formula & symmetry & system & method & remark & isotropic component of the tin-119 hyperfine tensor [MHz] & A$_{dip}$(¹¹⁹Sn) (A∥ = A$_{iso}$ + 2A_dip) [MHz] \\
\hline
rutile SnO2 & P42/mnm & N on O's site, charge +1, spin 1, about Cs symmetry, nucleus: Sn with 6 O at 2.05 to 2.11 Å, 4.96 Å from the atom with the most spin, mean of 2 alike & HSE & this charge is never the stable one; the isotropic part lacks core polarization & 15.0 & -0.82 \\